Within HSE06, on the structure from r2SCAN+rVV10, of the electrons alone, at long wavelengths, Cs2Pd3S4 (space group #69) is found to have an optical birefringence from the HSE06 hybrid functional of 0.487 and a HSE06 refractive index of 2.368.

When Ga2O3 (C2/m) is measured, the refractive index is 1.84 (single crystal, at 980 nm, lower of two values). β-Ga2O3 (space group C2/m) was studied in HSE06, on the structure from r2SCAN, of the electrons alone, at long wavelengths, where its optical birefringence from the HSE06 hybrid functional equals 0.036 and its HSE06 refractive index equals 1.894.

Within HSE06, on the structure from r2SCAN, of the electrons alone, at long wavelengths, NaCuZrS3 (space group Cmcm) is found to have an optical birefringence from the HSE06 hybrid functional of 0.674 and a HSE06 refractive index of 2.620.

In experiments on Gd3Ga5O12 (Ia-3d), the refractive index is 1.943 (garnet, at 1064 nm). Within HSE06, on the structure from r2SCAN, of the electrons alone, at long wavelengths, Gd3Ga5O12 garnet is found to have an optical birefringence from the HSE06 hybrid functional of 0.000 and a HSE06 refractive index of 1.935.

Within HSE06, on the structure from r2SCAN, of the electrons alone, at long wavelengths, PbSb2O6-type CaSb2O6 (space group P-31m) is found to have an optical birefringence from the HSE06 hybrid functional of 0.178 and a HSE06 refractive index of 1.804.

Within HSE06, on the structure from r2SCAN, of the electrons alone, at long wavelengths, GaTiTaO6 (space group #102) is found to have an optical birefringence from the HSE06 hybrid functional of 0.135 and a HSE06 refractive index of 2.229.

Experimentally, MgB2O4 (phase not stated) has a refractive index of 1.605 (at 589 nm, least principal value). MgB2O4 (space group Pbcn) was studied in HSE06, on the structure from r2SCAN+rVV10, of the electrons alone, at long wavelengths, where its optical birefringence from the HSE06 hybrid functional equals 0.099 and its HSE06 refractive index equals 1.620.

ZnHfO3 (space group #161) was studied in HSE06, on the structure from r2SCAN, of the electrons alone, at long wavelengths, where its optical birefringence from the HSE06 hybrid functional equals 0.028 and its HSE06 refractive index equals 2.026.

Within HSE06, on the structure from r2SCAN+rVV10, of the electrons alone, at long wavelengths, CsSb2S4 (space group #2) is found to have an optical birefringence from the HSE06 hybrid functional of 0.488 and a HSE06 refractive index of 2.576.

Experimentally, KCrO3F (tetragonal, I41/a) has a refractive index of 1.644 (single crystal, along c). Within HSE06, on the structure from r2SCAN, of the electrons alone, at long wavelengths, KCrO3F (space group P1) is found to have an optical birefringence from the HSE06 hybrid functional of 0.077 and a HSE06 refractive index of 1.568.

As measured, CaAs2O6 (P-31m) has a refractive index of 1.629 (at 589 nm, least principal value). CaAs2O6 (space group #162) was studied in HSE06, on the structure from r2SCAN, of the electrons alone, at long wavelengths, where its optical birefringence from the HSE06 hybrid functional equals 0.168 and its HSE06 refractive index equals 1.799.

Within HSE06, on the structure from r2SCAN, of the electrons alone, at long wavelengths, HfSi2O6 (space group #15) is found to have an optical birefringence from the HSE06 hybrid functional of 0.042 and a HSE06 refractive index of 1.673.

CsZnCl3 (space group #12) was studied in HSE06, on the structure from r2SCAN+rVV10, of the electrons alone, at long wavelengths, where its optical birefringence from the HSE06 hybrid functional equals 0.050 and its HSE06 refractive index equals 1.623.

Within HSE06, on the structure from r2SCAN, of the electrons alone, at long wavelengths, Hf3ZrO8 (space group P1) is found to have an optical birefringence from the HSE06 hybrid functional of 0.049 and a HSE06 refractive index of 2.118.

Within HSE06, on the structure from r2SCAN, of the electrons alone, at long wavelengths, Sr2InF7 (space group #14) is found to have an optical birefringence from the HSE06 hybrid functional of 0.008 and a HSE06 refractive index of 1.504.

Hf3GeO8 (space group I-42m) was studied in HSE06, on the structure from r2SCAN, of the electrons alone, at long wavelengths, where its optical birefringence from the HSE06 hybrid functional equals 0.067 and its HSE06 refractive index equals 2.067.

HgAs2 (space group #164) was studied in HSE06, on the structure from r2SCAN+D4, of the electrons alone, at long wavelengths, where its optical birefringence from the HSE06 hybrid functional equals 0.503 and its HSE06 refractive index equals 3.496.

BaSeO3 (space group #11) was studied in HSE06, on the structure from r2SCAN+rVV10, of the electrons alone, at long wavelengths, where its optical birefringence from the HSE06 hybrid functional equals 0.096 and its HSE06 refractive index equals 1.772.

Experiment gives As2SeS2 (amorphous) a refractive index of 2.55 (at 1550 nm). As2SeS2 (space group #14) was studied in HSE06, on the structure from r2SCAN+rVV10, of the electrons alone, at long wavelengths, where its optical birefringence from the HSE06 hybrid functional equals 0.561 and its HSE06 refractive index equals 2.783.

BaLaF5 (space group #15) was studied in HSE06, on the structure from r2SCAN, of the electrons alone, at long wavelengths, where its optical birefringence from the HSE06 hybrid functional equals 0.024 and its HSE06 refractive index equals 1.544.

antifluorite Li2Te (space group Fm-3m) was studied in HSE06, on the structure from r2SCAN+rVV10, of the electrons alone, at long wavelengths, where its optical birefringence from the HSE06 hybrid functional equals 0.000 and its HSE06 refractive index equals 2.154.

ordered ZnTe0.5S0.5 (space group #8) was studied in HSE06, on the structure from r2SCAN+rVV10, of the electrons alone, at long wavelengths, where its optical birefringence from the HSE06 hybrid functional equals 0.017 and its HSE06 refractive index equals 2.523.

Ca3Al3N5 (space group P-1) was studied in HSE06, on the structure from r2SCAN, of the electrons alone, at long wavelengths, where its optical birefringence from the HSE06 hybrid functional equals 0.032 and its HSE06 refractive index equals 2.137.

Within HSE06, on the structure from r2SCAN, of the electrons alone, at long wavelengths, CdBeS2 (space group #122) is found to have an optical birefringence from the HSE06 hybrid functional of 0.077 and a HSE06 refractive index of 2.278.

CdSiAsP (space group Cc) was studied in HSE06, on the structure from r2SCAN+rVV10, of the electrons alone, at long wavelengths, where its optical birefringence from the HSE06 hybrid functional equals 0.051 and its HSE06 refractive index equals 3.118.

In experiments on PbSe (Fm-3m), the refractive index is 4.54 (NaCl-type, at 6000 nm). Within HSE06, on the structure from r2SCAN+rVV10, of the electrons alone, at long wavelengths, B1 PbSe is found to have an optical birefringence from the HSE06 hybrid functional of 0.000 and a HSE06 refractive index of 4.075.

Cu2CdGeTeS3 (space group Cm) was studied in HSE06, on the structure from r2SCAN, of the electrons alone, at long wavelengths, where its optical birefringence from the HSE06 hybrid functional equals 0.126 and its HSE06 refractive index equals 2.771.

Within HSE06, on the structure from r2SCAN+rVV10, of the electrons alone, at long wavelengths, Sb2TeS2 (space group #166) is found to have an optical birefringence from the HSE06 hybrid functional of 1.569 and a HSE06 refractive index of 4.391.

Within HSE06, on the structure from r2SCAN+rVV10, of the electrons alone, at long wavelengths, YAlCO (space group #186) is found to have an optical birefringence from the HSE06 hybrid functional of 0.308 and a HSE06 refractive index of 2.512.

Gd2ZrO5 (space group #15) was studied in HSE06, on the structure from r2SCAN, of the electrons alone, at long wavelengths, where its optical birefringence from the HSE06 hybrid functional equals 0.064 and its HSE06 refractive index equals 2.017.

Hg3P8 (space group P-3m1) was studied in HSE06, on the structure from r2SCAN+D4, of the electrons alone, at long wavelengths, where its optical birefringence from the HSE06 hybrid functional equals 0.531 and its HSE06 refractive index equals 2.878.